trigonal Ge₂Ga₂Te₅ (P-3m1, No. 164), under 1 GPa
functional: r2SCAN
DOS(EF): 0.351 states/eV per atom

GeS, nanosheet, constrained to the GeSe lattice
functional: PBEsol
conduction band minimum below the vacuum level: 3.60 eV

ZnSnN2 (P-6m2)
functional: PBE+D3(BJ)
average vF: 2.829 10⁵ m/s

monoclinic Hf₂ZrGeO₈ (P2/m, No. 10), -1% isotropic strain within the (001) plane
functional: HSE06@PBE
theoretical minimum direct band gap: 4.464 eV

tetragonal Ag₂PdPbO₄ (I-4m2, No. 119)
functional: WC
DOS within ~0.2 eV of EF: 0.435 states/eV per atom

Nb2CGe MAX phase (P63/mmc)
functional: r2SCAN
formation energy: -0.63 eV per atom

rhombohedral ordered KTa₀.₅Nb₀.₅O₃ (R3m, No. 160)
functional: PBE
cell volume per atom: 13.2 Å3/atom

Pb2SeTe (P-4m2)
functional: PBE
cell volume per atom: 44.9 Å3/atom